Compound & Symmetry & Theory & Result \\
\hline
Th2Zn17-type Fe$_{17}$Y$_2$ & - & r²SCAN & site-resolved magnetic moment (Y) -0.39 μ_B \\
Ag3CuF7 & Cm & r²SCAN & site-resolved magnetic moment (Cu) 1.08 μ_B \\